Simulation summary

1. InGaZnO<sub>4</sub> in a low-density amorphous state at 5.24 g/cm³, In atom (neighbours O at 2.06, 2.10, 2.13, 2.18 and 2.29 Å; H at 2.18 Å; nearest metal Zn at 3.16 Å; 2.18 Å from the defect) at interstitial H (charge 0; as H on metal; nearest metals Zn at 1.7 Å, In at 2.2 Å, Zn at 2.5 Å, Ga at 2.8 Å and In at 3.1 Å): r2SCAN meta-GGA (remark: a learned potential made the glass; the structure isn't a minimum in HSE06; this form is never the stable one in HSE06) s-orbital spin population in the atom's PAW sphere -0.004 electrons, n<sub>p</sub>↑ − n<sub>p</sub>↓ within the atomic PAW sphere -0.001 electrons, d contribution to the atomic spin moment inside the PAW sphere 0.009 electrons